Al substituting for Ru at the Σ5 (310)[001] symmetric tilt grain boundary in CsCl-type RuAl, one antisite atom per 0.84 nm²
functional: RPBE
remark: not checked against measurements
Rice-Wang embrittlement energy per antisite atom, negative if embrittling, antisite atom at the most stable site of either fracture surface: -0.97 eV